Calculated properties

With B2GP-PLYP-D3(BJ)//ωB97X-D3(BJ), we obtain for the gas-phase ion-pair formation e⁻ + MgH(OEt) → Mg(OEt)⁺ + H⁻ + e⁻ (remark: not checked against measurements) a thermochemical threshold energy at 0 K of 9.66 eV.
With ωB97M-V//ωB97X-D3(BJ), we obtain for the gas-phase dissociative electron attachment e⁻ + Mo(NtBu)(NMe2)2 → Mo(NtBu)(NMe2)⁻ + NMe2 (remark: not checked against measurements; a ground state's spin is unsure) a thermochemical threshold energy at 0 K of 2.24 eV.
With ωB97M-V//ωB97X-D3(BJ), we obtain for the gas-phase dissociative electron attachment e⁻ + WOF4(NHMe2) → WF4(NHMe2)⁻ (as loosely held pieces) + O (remark: not checked against measurements; a ground state's spin is unsure) a thermochemical threshold energy at 0 K of 6.08 eV.
With B2GP-PLYP-D3(BJ)//ωB97X-D3(BJ), we obtain for the gas-phase ion-pair dissociation e⁻ + CH$_{2}$FCl → CHFCl⁺ + H⁻ + e⁻ (remark: not checked against measurements) a thermochemical threshold energy at 0 K of 12.01 eV.
With B2GP-PLYP-D3(BJ)//ωB97X-D3(BJ), we obtain for the gas-phase dissociative ionization e⁻ + GaMe(vinyl) → Ga(vinyl) + CH3⁺ + 2 e⁻ (remark: not checked against measurements) a thermochemical threshold energy at 0 K of 11.13 eV.
With B2GP-PLYP-D3(BJ)//ωB97X-D3(BJ), we obtain for the gas-phase DEA reaction RuBr(CO)$_{2}$ + e⁻ → Ru(CO)$_{2}$⁻ + Br (remark: not checked against measurements) a thermochemical threshold energy at 0 K of 1.86 eV.
With r2SCAN-D4//ωB97X-D3(BJ), we obtain for the gas-phase ion-pair dissociation e⁻ + Ta(O)H → TaH⁺ + O⁻ + e⁻ (remark: not checked against measurements; a ground state's spin is unsure) a thermochemical threshold energy at 0 K of 14.01 eV.
Calculations on the gas-phase dissociative electron attachment e⁻ + GaMe(SMe) → Ga(SMe)⁻ + CH3 with B2GP-PLYP-D3(BJ)//ωB97X-D3(BJ) (remark: not checked against measurements) yield a thermochemical threshold energy at 0 K of 0.88 eV.